DFT results

* MgAgBi in P4/nmm, No. 129: PBEsol elastic constant C33 81.70 GPa, elastic constant C44 4.02 GPa, Poisson's ratio (Hill average) 0.417, longitudinal speed of sound in a polycrystal 2.860 km/s, transverse speed of sound in a polycrystal 1.077 km/s, elastic Debye temperature 127.7 K
* Rb2WOCl5 in I4mm, No. 107, uniaxially strained by -0.75% along [001]: r2SCAN density of states within about 0.2 eV of the Fermi level 0.452 states/eV per atom, energy relative to the unstrained cell 0.105 meV/atom, uniaxial stress, positive in tension -0.122 GPa
* chalcopyrite cadmium tin arsenide in I-42d, No. 122, +3% strain along the [110] axis, no transverse cell relaxation: HISS (remark: doubtful: the k-mesh, or the interpolation on it, may be too coarse) energy relative to the unstrained cell 9.007 meV/atom, uniaxial stress, positive in tension 3.193 GPa
* MgZnSeTe in R3m: SevenNet-l3i5 (machine-learned potential) volume 28.5 Å³ per atom